3C-silicon carbide [No. 216]; GGA-PBE; energy relative to the P63mc phase: 0.66 meV per atom
wurtzite zinc sulfide, wurtzite-type initial configuration; SevenNet-0 (machine-learned potential); energy relative to the P63mc phase: 2.91 meV per atom